According to HSE, the hexagonal TiV2(10-10) surface (P63/mmc) (t_film = 4.3 Å) has a density of states within about 0.2 eV of the Fermi level of 0.709 states/eV per atom.
At the LDA level, the monoclinic MgCoGa2(010) surface (P21/c) (t_film = 10.7 Å) shows a density of states within about 0.2 eV of the Fermi level of 0.520 states/eV per atom.
At the HSE level, the tetragonal In3Te(110) surface (P4/mmm) (t_film = 11.1 Å) (remark: doubtful) shows a density of states within about 0.2 eV of the Fermi level of 0.280 states/eV per atom.
At the MS-PBEl level, tetragonal Pt2Sn (I4/mmm) shows a density of states within about 0.2 eV of the Fermi level of 0.347 states/eV per atom and a mean Fermi velocity of 10.54 10⁵ m/s.
At the HSE level, Ti7Mn2 (C2/m) shows a density of states within about 0.2 eV of the Fermi level of 0.638 states/eV per atom.
At the LDA level, the (100) surface of ZrS (P4/nmm) (12.5 Å film) shows a density of states within about 0.2 eV of the Fermi level of 0.541 states/eV per atom.
At the rVV10 level, a sheet of ZrMoS2Te2 (Cm) (1 layer) shows a density of states within about 0.2 eV of the Fermi level of 0.887 states/eV per atom.
At the HSEsol level, the (110) surface of Ag5Al2 (I4/mmm) (8.7 Å film) shows a density of states within about 0.2 eV of the Fermi level of 0.235 states/eV per atom.